When a surface Al atom (bonded to 3 O, and to F of the adsorbate; 0.3 Å above the adsorbate-free surface's top heavy atom) beside intact adsorbed MoF6 on clean α-Al2O3(0001) surface (surface coverage 0.73 nm⁻²) is calculated with PBEsol ΔSCF on r²SCAN+rVV10 geometries (remark: its lab check passed, but had no case like this; partly dissociated, with a bond stretched by over 18%; its calibration, in a metal, may not carry over; at best metastable, as a reacted form is lower; a bond of the surface opens), the Al 2p3/2 binding energy (referenced to the vacuum level of the adsorbate-free surface, calibrated to one measured line) is 78.53 eV.
We ran r²SCAN ΔSCF on r²SCAN+rVV10 geometries on a C atom (bonded to 2 H, and to Si and Co of the surface) of intact adsorbed CH2 on bare CoSi2(111) slab whose topmost trilayer is Si–Co–Si (surface coverage 0.91 nm⁻²) (remark: not checked against measurements) and found that its work-function-corrected C 1s binding energy shift vs. C with 4 bonded H neighbours in CH4 vapour (Φ of the adsorbate-free surface added) is -3.15 eV, its C 1s BE shift due to initial-state effects, relative to C with bonds to 4 H in CH4 vapor, with the adsorbate-free surface's WF added is 1.47 eV and its C 1s binding-energy shift due to final-state effects, relative to carbon bonded to 4 hydrogen atoms in gaseous CH4, after adding the work function of the surface without adsorbates is -4.62 eV.
When initially clean beta-Si3N4(10-10) after adsorption of 1.5 × 10¹⁴ HCl molecules/cm² (cell area 1.32 nm²) is calculated with r²SCAN+rVV10 (remark: a rebuilt layer, which a real surface needn't reach; from a provisional projection), the initial-state average ICOHP of the back bonds to N left unbroken, for surface Si that gains 1 added Cl neighbours is -9.75 eV and the mean ICOHP per intact Si–N back bond in the modified surface, surface Si carrying 1 added Cl is -8.09 eV.
When a Cl atom (in Cl2HSi; bonded to Si; one of 2 alike) of the adsorbed product of the step O-H* + SiHCl3 → O-SiHCl2* + HCl on SiO2(101) (α-cristobalite, single SiOH: 4.9 nm⁻²) (surface coverage 0.61 nm⁻²) is calculated with r²SCAN+rVV10 (remark: the product may have lower forms), the bonded Cl–Si distance is 2.04 Å and the height relative to the topmost heavy atom of the surface before adsorption is 2.0 Å.
When the isolated neutral Be–Pt diatomic system (lowest state found, E(AB) − E(A) − E(B)) is calculated with scalar-relativistic r²SCAN (remark: not checked against measurements; lacks spin-orbit coupling, which matters here), the V(r = 1.3 Å) is 4.741 eV, the V(r = 1.4 Å) is 1.007 eV, the V(r = 1.5 Å) is -1.305 eV and the V(r = 1.6 Å) is -2.674 eV.
When the gas-phase dissociation AsH2Me⁺ → AsH2⁺ + CH3 is calculated with ωB97M-V//ωB97X-D3(BJ) (remark: not checked against measurements), the fragmentation energy at 0 K is 2.99 eV.
We ran optB88-vdW//rev-vdW-DF2 on CH4 adsorbed on the TiSi2 (131) facet terminated by silicon and titanium (C54 structure, a axis shortest, c axis longest) (remark: the same calculation in rev-vdW-DF2 missed its lab check) and found that its E_ads (negative if bound) is -0.46 eV.
We ran LAK on r²SCAN geometries on an In atom (bonded to 6 O at 2.09 to 2.25 Å) (the higher in coupling of 2 such) in amorphous phase of In-Ga-Zn-O with 4:2:3 cation stoichiometry (pristine, quenched model 2) (remark: such values missed their lab check, which had only other elements; a learned potential made the glass; the sign means little, as η is near 1) and found that its ¹¹⁵In NQCC (C_Q) is 198 MHz.
When the reaction MoH2(EtCp)2(g) + 14 HCOOH(g) → Mo(s) + 28 CO(g) + 24 H2(g) is calculated with RPBE//rev-vdW-DF2 (remark: this method missed its lab check, putting depositions too far uphill), the E_elec(products) − E_elec(reactants) is 30.08 eV, the thermodynamic driving force as ΔG of reaction at 200 °C, each gas at 1 bar is -0.52 eV, the thermodynamic driving force as ΔG of reaction at 300 °C, each gas at 1 bar is -5.63 eV and the thermodynamic driving force as ΔG of reaction at 400 °C, each gas at 1 bar is -10.78 eV.
We ran RPBE//r²SCAN+rVV10 on the reaction Cd* + 2 F* + SiCl4(g) → Cd vacancy + CdFCl(g) + SiFCl3(g) at a top Cd atom (originally bonded to 7 F) on CdF2(111) (1.50 nm² cell) (remark: r2SCAN+rVV10 missed its lab check on which materials etch) and found that its overall ΔE per removed atom is 1.18 eV.
When the reaction SnCl2(g) + H* → SnHCl2* (insertion in a surface bond) at a surface Ge atom next to Si on (2×1) phase of H-capped Si(001) (simulation cell of area 2.36 nm²) is calculated with RPBE//r²SCAN+rVV10 (remark: not checked against measurements), the activation energy from the adsorbed state is 1.31 eV, the transition state energy E_TS referenced to the non-interacting reactants is 1.58 eV, the energy barrier in the reverse direction is 1.43 eV and the maximum cumulative rise in energy from any state to a later one on the reaction profile, net of any dips is 1.58 eV.
We ran r²SCAN+rVV10 on a free-standing (10-10) film of 6 cation layers cut from wurtzite (P63mc) ZnO (2×1 cell, with 2 HCl taken up on each face per 34 Å² cell) (remark: not checked against measurements) and found that its polar displacement in the middle of the film as a fraction of the bulk value, along the bulk displacement direction is 100 %, its in-plane polar displacement of cations relative to anions at the film centre (magnitude) is 0.622 Å and its magnitude of the out-of-plane cation off-centering relative to the anions at the slab center is 0.000 Å.
We ran rev-vdW-DF2 on AlI adsorbed on the Al/Rh-terminated RhAl(110) surface and found that its ΔE_ZPE upon adsorption is 0.04 eV, its sum of net atomic Bader charges over the adsorbate is 0.91 e, its change in work function due to adsorption of one adsorbate per 1.01 nm² is 0.15 eV and its upper end of the adsorbate's harmonic vibrational spectrum is 444 cm-1.
When D022 Al3Hf(112) under a thin melt-quenched Al2O3 layer (layer with 52 atoms nm⁻², mean of 2 structures, cell cross-section 116 Å²) is calculated with PBEsol + SOC + Boltzmann transport (remark: the same calculation in r2SCAN missed its lab check on pure metals; a learned potential made the layer), the drift-momentum loss fraction 1 − p on electron scattering (specular = 0) is 0.854, the excess resistivity × film thickness per surface, thick-film limit, mean over current directions is 22.83 μΩ cm nm, the surface-scattering contribution to the resistivity–thickness product per surface, thick-film limit, current along [11-1] is 26.43 μΩ cm nm and the surface-scattering contribution to the resistivity–thickness product per surface, thick-film limit, current along [1-10] is 19.24 μΩ cm nm.
When a freestanding Hf0.5Zr0.5O2 membrane with (001) faces and 6 cation layers, derived from the antipolar orthorhombic Pbca polymorph (10.0 x 5.2 x 5.1 Å reference cell for hkl, interleaved Hf and Zr planes, top and bottom surfaces each with 5 H2O adsorbed per 53 Å² cell) is calculated with r²SCAN on r²SCAN+rVV10 geometries (remark: not checked against measurements), the E_form from bulk monoclinic P21/c and free molecular H2O at 0 K is -67.2 meV per cation and the energy of the uncleaved crystal above the bulk monoclinic phase (space group P21/c) is 41.3 meV per cation.
When the reaction 5 MoCl4(g) + 16 SiHCl3(g) → Mo5Si3(s) + 13 SiCl4(g) + 16 HCl(g) is calculated with CCSD(T) with measured sublimation enthalpies and rev-vdW-DF2's formation energy of the solid, the reaction enthalpy at 298 K is -9.59 eV.
When a free-standing (101) film of 8 cation layers cut from polar orthorhombic (Pca21) ZrO2 (polar axis c, 1×2 cell, with 1 × (F⁻ added on the positive face and O replaced by F on the negative face) per 74 Å² cell) is calculated with r²SCAN+rVV10 (remark: not checked against measurements), the interplanar spacing of cation planes 1 and 2, indexed from the surface the polarization points toward is 1.365 Å, the interplanar spacing of cation planes 2 and 3, indexed from the surface the polarization points toward is 2.129 Å, the interplanar spacing of cation planes 3 and 4, indexed from the surface the polarization points toward is 1.699 Å, the interplanar spacing of cation planes 4 and 5, indexed from the surface the polarization points toward is 1.872 Å, the interplanar spacing of cation planes 5 and 6, indexed from the surface the polarization points toward is 1.822 Å and the interplanar spacing of cation planes 6 and 7, indexed from the surface the polarization points toward is 1.941 Å.
We ran r²SCAN+rVV10 on HCl-treated TiO2 anatase (101) (bare before treatment, 1.7 HCl/nm² adsorbed) (cell area 1.16 nm²) (remark: from a provisional projection) and found that its initial-state average ICOHP of the back bonds to O left unbroken, for surface Ti that gains 1 added Cl neighbours is -4.78 eV and its mean ICOHP per intact Ti–O back bond in the modified surface, surface Ti carrying 1 added Cl is -3.98 eV.
We ran r²SCAN ΔSCF on an O atom (of a hydroxyl; neighbours Zn at 2.03 Å (which has 4 O), Zn at 2.05 Å (4 O), In at 2.47 Å (6 O); H at 0.968 Å; 0.97 Å from the defect) at interstitial H (charge +1; as a hydroxyl; nearest metals Zn at 2.5 Å, Zn at 2.5 Å, In at 2.8 Å, Zn at 3.4 Å and In at 3.5 Å) in a-InGaZnO4 at a low density of 5.53 g/cm³ (remark: a learned potential made the glass; without the cell's charged background, about 0.2 eV higher per unit of positive charge) and found that its ΔBE(O 1s) relative to the O mean in the defect-free film is 1.70 eV.
When the reaction Al(Me-amd)(CH3)2* → Al(CH3)2* + Me-amd* on Rh(111) (Me-amd: N,N'-dimethylacetamidinate) is calculated with harmonic transition-state theory on RPBE//rev-vdW-DF2, the log₁₀ of the forward rate constant k_f (s⁻¹) at 200 °C is 10.8, the log₁₀ of the forward rate constant k_f (s⁻¹) at 300 °C is 11.3, the log₁₀ of the forward rate constant k_f (s⁻¹) at 400 °C is 11.7, the base-10 logarithm of the per-site reverse rate constant in s⁻¹ at 300 °C and unit coverages is 7.0 and the log10 of the reactive sticking coefficient at 300 °C is -9.5.
When pseudomorphic Os/Ir(111) is calculated with RPBE (remark: the same calculation in r2SCAN+rVV10 missed its lab check on wetting), the per-atom energy of deposited monolayer 1 relative to the unstrained bulk metal (negative if the film wets the substrate) is 0.38 eV, the incremental formation energy per atom of layer 2 vs. unstrained bulk metal is -0.13 eV, the incremental formation energy per atom of layer 3 vs. unstrained bulk metal is -0.01 eV, the γ(1 ML/substrate) − γ(bare substrate), with μ_metal = E_bulk is 0.94 J m⁻², the adsorption energy per atom of the first monolayer, free-atom reference (positive = exothermic) is 7.21 eV and the energy per atom to bury the first monolayer beneath the top substrate layer is -0.39 eV.
We ran rev-vdW-DF2 on the reaction CoCp(CO)2* → CoCp(CO)* + CO* on Co/Si-terminated CoSi(100) (remark: this method missed its lab check) and found that its activation energy (E_a) relative to the adsorbed reactant state is 0.24 eV and its apparent activation energy relative to the gas-phase reactant is -1.98 eV.
When a Pca2_1 HfO2 (101) slab in vacuum (8 cation layers) (polar c axis, 1 O adsorbed as peroxide per 36 Å² cell on each surface) is calculated with LDA on r²SCAN+rVV10 geometries (remark: not checked against measurements), the energy of the uncleaved crystal above the bulk monoclinic phase (space group P21/c) is 48.6 meV per cation.
When the reaction CF3C2H4SH → C3H4F3S* + H* (by S-H scission, on the surface's metal atoms) on bare TiN(100) (1.16 nm² cell) is calculated with r²SCAN+rVV10 (remark: a structure isn't fully relaxed), the S–H separation at the saddle point for the bond that breaks is 1.76 Å, the lower limit on the imaginary-mode wavenumber at the TS is 1015 cm-1 and the ZPE(TS) − ZPE(separated reactants) is -0.13 eV.
When the gas-phase dissociation MoCl2(PMe3)2 → MoCl(PMe3)2 + Cl is calculated with ωB97M-V//ωB97X-D3(BJ) (remark: not checked against measurements; a ground state's spin is unsure), the bond dissociation energy at 0 K is 4.69 eV.
We ran r2SCAN on an O atom (bonded to 1 Ga and 2 Zn; 1.63 Å from the defect) at interstitial H (charge -1; as a hydroxyl; nearest metals Zn at 2.3 Å, Zn at 2.3 Å, Zn at 2.5 Å, In at 2.6 Å and Ga at 2.7 Å) in amorphous phase of In-Ga-Zn-O with 5:1:6 cation stoichiometry (remark: such values missed their lab check; a learned potential made the glass; it may ionize in a larger cell; metals trap two of the electrons, and in HSE06 such forms are almost never as stable as charge +1; includes a lasting rearrangement of the glass) and found that its nuclear quadrupole coupling constant C_Q of ¹⁷O is 2.70 MHz and its η_Q is 0.80.
When the gas-phase dissociative ionization e⁻ + TeH(SiH3) → TeH⁺ + SiH3 + 2 e⁻ is calculated with B2GP-PLYP-D3(BJ)//ωB97X-D3(BJ) (remark: not checked against measurements), the E_th (thermochemical, 0 K) is 11.61 eV.
We ran ωB97M-V/C-PCM//B3LYP-D4 on the forward reaction of the aqueous equilibrium Si(CH3)3(NHSi(NH2)3) + HF ⇌ Si(CH3)3(NH2) + SiF(NH2)3 (un-ionized molecules at 1 M in pure water, without explicit solvation) (remark: checked against only a few measurements) and found that its Gibbs free energy of reaction at 25 °C is -90.5 kJ mol⁻¹.
We ran optB88-vdW//rev-vdW-DF2 on the N(CH3)2 detachment step on Al–Ni-terminated NiAl(110) (AlCp(N(CH3)2)2* → AlCp(N(CH3)2)* + N(CH3)2*) (remark: this method puts whole depositions too far uphill) and found that its reaction energy E_rxn, non-interacting separate adsorbates is 0.24 eV.
We ran B2GP-PLYP-D3(BJ)//ωB97X-D3(BJ) on gaseous GaMeCl2 (name: dichloro(methyl)gallium) (remark: not checked against measurements) and found that its adiabatic ionization energy is 10.27 eV, its AEA is 1.10 eV and its E(neutral) − E(anion) at the anion's equilibrium geometry is 2.30 eV.
When Ni2TiIn [Fm-3m] (r2SCAN structure) is calculated with r²SCAN + Boltzmann transport with a constant mean free path (remark: this method missed its lab check; the lattice has imaginary phonons at 295 K in one or more functionals; the mean Hall coefficient's sign depends on the scattering that is assumed; the bands' parts of the mean Hall coefficient nearly cancel, so unequal scattering could change even its sign), the ordinary R_H (295 K, B → 0) is -0.021 ×10⁻¹⁰ m³/C.
We ran LDA on Er-doped m-Hf0.5Zr0.5O2 (P21/c), 18.8 cat% Er, with 4.69% compensating O vacancies (zero stress, one Hf13Zr13Er6O61 special quasirandom structure (SQS)) (remark: not checked against measurements; the polar phase is strongly distorted; a more distorted form of the stress-free polar phase is lower) and found that its relative energy (polar Pca2_1 phase = 0) is -8.8 meV per formula unit.